r2SCAN gives the (210) surface of CuZn2GaTe4 (Pmn21) a surface energy of 0.31 J/m2. r2SCAN predicts that a (10-14) slab of MgCu3 (R-3m) has a surface energy of 1.44 J/m2. r2SCAN+rVV10 predicts that a (210) slab of MgInGaS4 (P4_122) has a surface energy of 0.68 J/m2. r2SCAN predicts that the (110) surface of FeAu (P4/nmm) has a surface energy of 1.35 J/m2. r2SCAN predicts that the (100) surface of Nb9O (Im-3m) has a surface energy of 2.39 J/m2. r2SCAN predicts that a (11-23) slab of Zr2VRe3 (R-3m) has a surface energy of 3.04 J/m2. r2SCAN gives a (001) slab of ordered Rb2Ba0.5Ca0.5H4 (Pmna) a surface energy of 0.23 J/m2. r2SCAN gives a (118) slab of Sc5Zr2Ta3Os10 (I4/mmm) a surface energy of 2.93 J/m2. r2SCAN predicts that a (11-20) slab of MgMnO3 (R3c) has a surface energy of 1.63 J/m2. r2SCAN gives a (102) slab of Sc2NiAs (Pmc2_1) (without spin polarization) a surface energy of 1.20 J/m2. r2SCAN+rVV10 predicts that a (110) slab of chalcopyrite GaSb0.5As0.5 has a surface energy of 0.75 J/m2. PBEsol gives a (11-2) slab of Ti2Ir3Zn (C2/m) a surface energy of 2.22 J/m2. r2SCAN predicts that a (011) slab of BaYCuTe3 (Cmcm) has a surface energy of 0.37 J/m2. r2SCAN predicts that a (041) slab of BaMg2Pd (Cmcm) has a surface energy of 0.62 J/m2. r2SCAN gives a (001) slab of BaW4B4 (C2/m) a surface energy of 0.24 J/m2. r2SCAN+rVV10 gives a (310) slab of Ba10Ga4O (I222) (remark: perhaps lowered by a distortion) a surface energy of 0.41 J/m2. r2SCAN+rVV10 predicts that a (20-1) slab of Tl6HgMoP8O16F16 (C2/m) (remark: perhaps lowered by a distortion) has a surface energy of 0.33 J/m2. r2SCAN gives the (311) surface of pseudocubic Si3P4 (P-43m) (remark: may be polar) a surface energy of 0.97 J/m2. r2SCAN predicts that a (100) slab of Sm3Ru2Ge4 (C2/m) has a surface energy of 1.24 J/m2. r2SCAN predicts that a (001) slab of Ti2Os (I4/mmm) has a surface energy of 1.98 J/m2. r2SCAN predicts that the (001) surface of Mn2Rh3AgIn2 (Pmmn) has a surface energy of 0.89 J/m2. r2SCAN predicts that a (301) slab of Na2CuSbS4 (I-4) has a surface energy of 0.32 J/m2. r2SCAN gives the (001) surface of Ti2TaAu2B4 (P21/m) a surface energy of 1.09 J/m2. r2SCAN+rVV10 predicts that a (102) slab of AgCuCdGeSe4 (I-4) has a surface energy of 0.51 J/m2.